* MnPd9Sn2 in P4/mmm: r2SCAN with spin–orbit coupling MAE per unit volume 0.15 MJ/m³, anisotropy energy E_ani 0.18 meV per magnetic atom, anisotropy field 1.3 T
* CaFe2Ga in Pmma: r2SCAN with spin–orbit coupling MAE per unit volume 0.34 MJ/m³, anisotropy energy E_ani 0.077 meV per magnetic atom, anisotropy field 1.2 T, κ (magnetic hardness) 0.88, upper limit of the energy product 111 kJ/m³
* FeRh4ZnAl2 in P4/mmm: r2SCAN with spin–orbit coupling MAE per unit volume 0.13 MJ/m³
* matlockite-type EuIF: r2SCAN with spin–orbit coupling MAE per unit volume 0.37 MJ/m³, anisotropy energy E_ani 0.18 meV per magnetic atom
* Rb3V2Br9 in P6_3/mmc: r2SCAN with spin–orbit coupling MAE per unit volume -0.26 MJ/m³, anisotropy energy E_ani -0.35 meV per magnetic atom
* Mn2ZnGa in P4/mmm: r2SCAN with spin–orbit coupling MAE per unit volume 0.031 MJ/m³, anisotropy energy E_ani 0.0054 meV per magnetic atom
* WFeB in Pnma: r2SCAN with spin–orbit coupling MAE per unit volume 3.12 MJ/m³, anisotropy energy E_ani 0.61 meV per magnetic atom
* Fe2Ni8Sn in C2/m: r2SCAN with spin–orbit coupling MAE per unit volume 0.075 MJ/m³, anisotropy energy E_ani 0.0060 meV per magnetic atom, anisotropy field 0.20 T, κ (magnetic hardness) 0.32, upper limit of the energy product 119 kJ/m³
* Hf2CrSi2 in C2/m: r2SCAN with spin–orbit coupling MAE per unit volume 0.015 MJ/m³, anisotropy energy E_ani 0.0078 meV per magnetic atom
* LaNiRh4Sn2 in R-3m: r2SCAN with spin–orbit coupling MAE per unit volume -0.17 MJ/m³, anisotropy energy E_ani -0.15 meV per magnetic atom
* Co2Ir in C2/m: r2SCAN with spin–orbit coupling MAE per unit volume 0.053 MJ/m³, anisotropy energy E_ani 0.0061 meV per magnetic atom
* PdV4Te8 in R-3m: r2SCAN with spin–orbit coupling MAE per unit volume -1.47 MJ/m³, anisotropy energy E_ani -0.76 meV per magnetic atom
* Y2Fe4Co13 in R3m: r2SCAN with spin–orbit coupling MAE per unit volume 0.36 MJ/m³, anisotropy energy E_ani 0.032 meV per magnetic atom, anisotropy field 0.59 T, κ (magnetic hardness) 0.44, upper limit of the energy product 441 kJ/m³
* Nb4FeSi3 in I4/mcm: r2SCAN with spin–orbit coupling MAE per unit volume -0.32 MJ/m³, anisotropy energy E_ani -0.24 meV per magnetic atom
* YFe in R-3m: r2SCAN with spin–orbit coupling MAE per unit volume 0.21 MJ/m³, anisotropy energy E_ani 0.060 meV per magnetic atom, anisotropy field 1.3 T, κ (magnetic hardness) 1.30, upper limit of the energy product 30 kJ/m³
* Mg7Ti in Fm-3m: r2SCAN with spin–orbit coupling MAE per unit volume 0.0005 MJ/m³, anisotropy energy E_ani 0.0005 meV per magnetic atom
* CrFe14Co in Cmmm: r2SCAN with spin–orbit coupling MAE per unit volume 0.16 MJ/m³, anisotropy energy E_ani 0.011 meV per magnetic atom, anisotropy field 0.18 T, κ (magnetic hardness) 0.20, upper limit of the energy product 287 kJ/m³
* Ti5Mn3 in P4/mmm: r2SCAN with spin–orbit coupling MAE per unit volume -0.10 MJ/m³, anisotropy energy E_ani -0.014 meV per magnetic atom
* ZrCo in Pnma: r2SCAN with spin–orbit coupling MAE per unit volume 0.023 MJ/m³, anisotropy energy E_ani 0.0046 meV per magnetic atom
* CoRh4Al5 in P4/mmm: r2SCAN with spin–orbit coupling MAE per unit volume -0.012 MJ/m³, anisotropy energy E_ani -0.0098 meV per magnetic atom
* Fe4Pd15Zn in P4/mmm: r2SCAN with spin–orbit coupling MAE per unit volume -0.18 MJ/m³, anisotropy energy E_ani -0.083 meV per magnetic atom
* Y2Co3Ni in R-3m: r2SCAN with spin–orbit coupling MAE per unit volume 0.30 MJ/m³, anisotropy energy E_ani 0.058 meV per magnetic atom, anisotropy field 1.9 T, κ (magnetic hardness) 1.59, upper limit of the energy product 30 kJ/m³
* AgNi2VSe4 in P-42m: r2SCAN with spin–orbit coupling MAE per unit volume -0.30 MJ/m³, anisotropy energy E_ani -0.17 meV per magnetic atom
* Mn2AuGa in P4/mmm: r2SCAN with spin–orbit coupling MAE per unit volume -0.016 MJ/m³, anisotropy energy E_ani -0.0030 meV per magnetic atom